Computed values

crystal; symmetry; case; theory; remark; result
MoSSe; P-6m2; N substituting for S, 12.5% N; PBE+D3(BJ); -; "lattice constant a 3.198 Å; lattice constant c 12.33 Å; mean distance from the doped site to its 3 nearest neighbours 2.015 Å; change in volume per atom -1.460 %"
monoclinic TaNbAsP; Pc, #7; molybdenum dopant on a niobium site, 1 out of 8; GGA-PBE; -; calculated gap between filled and empty levels 0.000 eV
monoclinic MnWO4 (manganese tungsten oxide); P2/c, #13; (001) surface plane, slab thickness = 7.5 Å; GGA-PBEsol; -; "mean distance to the nearest neighbour 1.860 Å; distance between the film's outermost nuclei 6.816 Å; shortest distance between two atoms 1.778 Å"
orthorhombic Ti4GaAl3; Cmmm, #65; neutral aluminum vacancy (next to 2 Al, 2 Ga and 8 Ti), cell size N_atoms = 32; GGA-PBE; -; density of states within about 0.4 eV of the Fermi level 0.874 states/eV per atom
tetragonal ScGaAl2P4 (110) surface; P4/mmm, #123; slab thickness = 10.3 Å; r2SCAN meta-GGA; -; "mean distance to the nearest neighbour 2.477 Å; distance between the film's outermost nuclei 8.084 Å; shortest distance between two atoms 2.422 Å"
trigonal GaAl2PAs2; P3m1, #156; -; PET-OMat-S (machine-learned potential); -; formation energy -0.47 eV/atom
In3AlNP3; Amm2; neutral In vacancy (next to 1 N), 32-atom cell, from the pure elements; PET-OMat-S (machine-learned potential); -; formation energy 4.07 eV
AgCl; -; (110) film, about 10 Å thick; GGA-PBEsol; -; "lattice constant a 3.853 Å; lattice constant b 5.449 Å; mean distance to the nearest neighbour 2.656 Å; height between the outermost atoms 7.740 Å"
hexagonal gadolinium sesquioxide; -; nitrogen dopant on an oxygen site (4-fold site), 16.7% N-doped; r2SCAN meta-GGA; doubtful; "net spin moment of the cell 27 μB; largest spin moment on one atom 6.749 μB"
trigonal InAlPSb; P3m1, #156; magnesium dopant on an indium site, 11.1% Mg-doped; GGA-PBEsol; -; density of states within about 0.4 eV of the Fermi level 0.125 states/eV per atom
monoclinic Sn5S7Se3; Cm, #8; ultrathin sheet, 1-layer; optB88-vdW; doubtful: it includes the strain energy of another functional's geometry; formation energy -0.30 eV/atom
CoAl4; R-3m; (10-11) surface, 7.3 Å film; GGA-PBE; -; work function 4.26 eV
tetragonal LaCuOSe (lanthanum copper oxyselenide); P4/nmm, #129; (100) surface plane, slab thickness = 8.0 Å; vdW-DF-C09; -; electron affinity 2.27 eV
TaNbS2Se2; C2/m; sheet, 2 layers; PBE+D3(BJ); -; "mean distance to the nearest neighbour 2.509 Å; height between the outermost atoms 9.661 Å; mean spacing of the layers 6.212 Å"
tetragonal NiRu; P4/mmm, #123; -; PET-OMat-S (machine-learned potential); -; formation energy 0.17 eV/atom
ZrSe3 (zirconium triselenide); -; ultrathin sheet; GGA-PBE; -; "lattice constant a 3.780 Å; lattice constant b 5.483 Å; height between the outermost atoms 6.231 Å"